Calculated properties

Calculations on SrRhAl (space group I4/mmm) with r²SCAN yield a maximum atomic magnetic moment μ_max of 0.06 Bohr magnetons, a magnetization of 0.00 T, a magnitude of the spin polarisation P at the Fermi energy of 0.00 % and a lowest energy among non-FM spin configurations, referenced to FM of -11 meV per magnetic atom.

Calculations on Cr5La5O14 (space group Pmc21) with r2SCAN+U yield an atomic volume of 12 Å^3/atom.

With r2SCAN+rVV10, we obtain for TiO7N2 (space group P-421c) a theoretical VBM–CBM gap of 3.5 eV.

Calculations on HfSbSiSe6 (space group P21/c) with r2SCAN+rVV10 yield an atomic volume of 26 Å^3/atom.

With r²SCAN, we obtain for ScAlNb2N4 (space group P-3m1) an atomic volume of 10 Å^3/atom.

Calculations on CdAlSbSe (space group Pmn21) with HSE06 yield a theoretical smallest direct band-gap energy E_g,dir of 1.48 eV.

Calculations on trogtalite (CoSe2) (compare: elements) with GGA-PBEsol yield a PBEsol band gap of 0.00 eV. Experiment gives it a band gap of 0 eV (pyrite, a metal, no gap).

With HSE06, we obtain for La3Mg4Sb5O21 (space group C2) a theoretical smallest direct band-gap energy E_g,dir of 3.24 eV.

Calculations on Sr2B (space group Cmcm) with r²SCAN yield an E_form of -0.1 eV/atom.

With r2SCAN+rVV10, we obtain for Hf3P2S3 (space group P2/m) an E_form of -1.5 eV/atom.

Calculations on GaSr3O2 (space group P-6m2) with r²SCAN yield an atomic volume of 21 Å^3/atom.

Calculations on ZrGa2AgO6 (space group C2/c) with r²SCAN yield a mass per unit volume of 5.68 g/cm^3, an E_compound − E_competing phases of 144 meV/atom and a cohesive energy E_c of 5.20 eV/atom.

With r2SCAN+U+rVV10, we obtain for WFeCl5 (space group Ama2) a magnetic moment of 0.0 μB/atom.

Calculations on CoYSr2O5 (space group P21/c) with r2SCAN+U yield an atomic volume of 15 Å^3/atom.

Calculations on Zn2Y2Se5 (space group P42/nmc) with r2SCAN+rVV10 yield a theoretical VBM–CBM gap of 1.0 eV.

With r2SCAN+rVV10, we obtain for RhFeLa2Te6 (space group P21/m) an atomic volume of 27 Å^3/atom.

Calculations on Bi6ZnNa (space group R3m) with r²SCAN yield an E_form of -0.1 eV/atom.

Calculations on InVO4 (space group Pbcn) with DD-RSH-CAM with spin-orbit coupling yield a theoretical VBM–CBM gap of 4.0 eV.

Calculations on Ba2SiSb6 (space group C2/c) with r²SCAN yield a theoretical smallest direct band-gap energy E_g,dir of 0.79 eV.

With diffusion Monte Carlo on cohesion (with LDA's fixed nodes), we obtain for Be4SiN4 (space group Cm) a DMC atomization energy per atom of 5.44 eV/atom.

With r²SCAN, we obtain for Be2SiON2 (space group Cmc21) an atomic volume of 8 Å^3/atom.

Calculations on ScFe2SbS5 (space group P21/m) with r2SCAN+rVV10 yield an atomic volume of 20 Å^3/atom.

With r2SCAN+U, we obtain for Y2CoS2O14Te2 (space group P-1) an E_form of -2.1 eV/atom.

Calculations on ScPS4 (space group C2/m) with HSE06 yield a theoretical VBM–CBM gap of 2.4 eV.

With r2SCAN+U+rVV10, we obtain for FeSeCl7 (space group P1) a magnetic moment of 0.0 μB/atom.

Calculations on CoFeTiSi (space group F-43m) with r²SCAN yield an E_form of -0.6 eV/atom.

With r2SCAN+U+rVV10, we obtain for GeW2O7 (space group P2/c) an atomic volume of 12 Å^3/atom.

Calculations on VCr2Mn2CuS8 (space group Imm2) with r²SCAN yield a maximum atomic magnetic moment μ_max of 3.82 Bohr magnetons, a magnetization of 0.74 T, a magnitude of the spin polarisation P at the Fermi energy of 100 % and a lowest energy among non-FM spin configurations, referenced to FM of 24 meV per magnetic atom.

Calculations on the (010) surface of SiNBr (space group Pca21) with r2SCAN+rVV10 yield an IP of 6.8 eV.

With r2SCAN+rVV10, we obtain for ZnCu3Te4 (space group Cm) a magnetic moment of 0.0 μB/atom.

With r²SCAN, we obtain for AlAgSr (space group Pmma) an E_form of -0.3 eV/atom.

Calculations on Ca4P2Se (space group Pbam) with r²SCAN yield an E_form of -1.5 eV/atom.